DFT results

intermetallic Fe₃Co₂Ni₇ [P2/m] was studied in r2SCAN, where its theoretical density equals 8.862 g/cm^3, its average nearest-neighbor distance equals 2.467 Å, its a-axis length equals 4.986 Å, its unit-cell edge length b equals 3.496 Å, its unit-cell edge length c equals 7.847 Å and its angle between the a and c axes of the conventional cell equals 107.5 degrees.
Within PBE, Pb₄Se₃S [Pm3̄m] is found to have a theoretical density of 7.751 g/cm^3, an average nearest-neighbor distance of 3.086 Å, an a-axis length of 6.173 Å, an average distance d_avg from Se to the 6 nearest atoms of 3.086 Å and an average distance d_avg from S to the 6 nearest atoms of 3.086 Å.